DFT results

Crystal, Space group, Theory, Result
triclinic MgMo2O2(PO4)2, P1, r2SCAN+U, bulk modulus 90 GPa
Sc2SnP, R-3m, r²SCAN, ΔE_f -1.2 eV atom⁻¹